Computed values

Compound, Space group, System, Functional, Remark, Result
CuF3, -, "O_F in a sheet, 1-in-24 replacement", DFT-PBEsol, -, net spin magnetization integrated over the cell 17 μ_B; highest spin magnetic moment among all atomic sites 1.250 μ_B
Rb2ZrF6, "P-3m1, #164", "S_F, 1-in-18 replacement", r2SCAN+rVV10, -, net spin magnetization integrated over the cell 1 μ_B; highest spin magnetic moment among all atomic sites 0.722 μ_B
Sc2SiO5, I41/amd, "neutral Sc vacancy, 32-atom cell", BEEF-vdW, -, net spin magnetization integrated over the cell 2.999 μ_B; highest spin magnetic moment among all atomic sites 0.470 μ_B
Fe9PtNi2, "P4/mmm, #123", "Ag_Fe (next to 8 Fe), 1-in-18 replacement", optB88-vdW, "doubtful: the cells may differ in a second way, such as a distortion that only some of them made, so their differences needn't come from the stated change", net spin magnetization integrated over the cell 42.68 μ_B
Sr6TiO8, "Fm-3m, #225", "Sc_Sr, 1-in-12 replacement", DFT-r2SCAN, doubtful, net spin magnetization integrated over the cell 1 μ_B
GeNO2, "Pm, #6", "As_Ge (site 2 of 2), 1-in-8 replacement", DFT (LDA), -, net spin magnetization integrated over the cell 1 μ_B; highest spin magnetic moment among all atomic sites 0.256 μ_B
CaGe2O5, P-1, "In substituting for Ge (site 1 of 3), 1 in 8", DFT-r2SCAN, -, net spin magnetization integrated over the cell 1 μ_B; highest spin magnetic moment among all atomic sites 0.276 μ_B
Na5CuO2Te, "P4/mmm, #123", "neutral Cu_i, periodic cell with 36 atoms", mBEEF, -, net spin magnetization integrated over the cell 1 μ_B; highest spin magnetic moment among all atomic sites 0.189 μ_B
AgAlO2, P63/mmc, "Pd substituting for Al, 1 in 8", DFT-r2SCAN, -, net spin magnetization integrated over the cell 1 μ_B; highest spin magnetic moment among all atomic sites 0.624 μ_B
GdVO4, "I4_1/amd, #141", "W_V, doped with 25% tungsten", r2SCAN+SOC, doubtful, net spin magnetization integrated over the cell 27.29 μ_B; highest spin magnetic moment among all atomic sites 6.698 μ_B; maximum absolute m_orb over all atomic sites 0.114 μ_B
La2MoO5, "I4/m, #87", "Sb_Mo, 1-in-4 replacement", vdW-DF-cx, -, net spin magnetization integrated over the cell 1 μ_B; highest spin magnetic moment among all atomic sites 0.382 μ_B
CsCdZn3As3, Pmm2, "neutral Zn interstitial, 32-atom cell", DFT-HSE06, doubtful, net spin magnetization integrated over the cell 0.500 μ_B; highest spin magnetic moment among all atomic sites 0.141 μ_B